Calculated properties

When half-Heusler LiMgP (F-43m) (+0.5% uniaxial strain along [110]) is calculated with DFT-PBEsol, the static k value is 11.5.